Simulation summary

| Compound | Symmetry | Theory | Magnetization M [Bohr magnetons per atom] |
|---|---|---|---|
| GaSbSe3 | Cmc21, No. 36 | r²SCAN+rVV10 | 0.00 |
| BGSe (BaGa4Se7) | Pc, No. 7 | r²SCAN | 0.00 |
| Ca3CuAg | Pmc21, No. 26 | r²SCAN+rVV10 | 0.00 |
| Sc2O3 | R-3 | r²SCAN | 0.00 |